Cu2SSe5Sn2Y2 (P1) by HSE06 (remark: doubtful: it includes the strain energy of another functional's geometry) -> energy of mixing ΔE_mix (reference states: YCuSnS3 and YCuSnSe3, both in space group Ama2) 5.055 meV/atom